Simulation summary

Calculations on Hf(NMe2)4 adsorbed on bare TaC(100) (coverage 0.78 per nm², intact) with r2SCAN+rVV10 yield a minimum N-Ta distance between adsorbate N and surface Ta of 2.31 Å, a minimum Hf-C distance between adsorbate Hf and surface C of 2.34 Å, a maximum adsorption-induced Hf–N bond length change of 0.203 Å, a maximum adsorption-induced C–N bond length change of 0.028 Å and a maximum adsorption-induced C–H bond length change of -0.011 Å.